DFT-HSE06 gives Lu on Hf's site next to Ta on Hf's site in monoclinic HfO2 [P21/c] (charge -1, spin 1/2, about C1 symmetry, nucleus: O with 1 Ta at 2.03 Å and 2 Hf at 2.07 to 2.12 Å, 2.03 Å from the atom with the most spin) a principal ¹⁷O hyperfine value (smallest in size) of -2.56 MHz, a principal ¹⁷O hyperfine value (middle in size) of 6.37 MHz, a principal ¹⁷O hyperfine value (largest in size) of 8.41 MHz and a core-polarization part of the isotropic ¹⁷O hyperfine coupling of 0.70 MHz.
DFT-HSE06 predicts that the Sc–Cl complex (Sc_{Zr}–Cl_{O}) in baddeleyite (O₂Zr) (charge +1, spin 1/2, on the O site with 3 Zr at a mean 2.09 Å, about C1 symmetry, nucleus: O with 4 Zr at 2.16 to 2.27 Å, 2.82 Å from the atom with the most spin) (remark: this charge is never the stable one) has a principal ¹⁷O hyperfine value (smallest in size) of -0.76 MHz, a principal ¹⁷O hyperfine value (middle in size) of -0.82 MHz, a principal ¹⁷O hyperfine value (largest in size) of -11.9 MHz and a core-polarization part of the isotropic ¹⁷O hyperfine coupling of 2.85 MHz.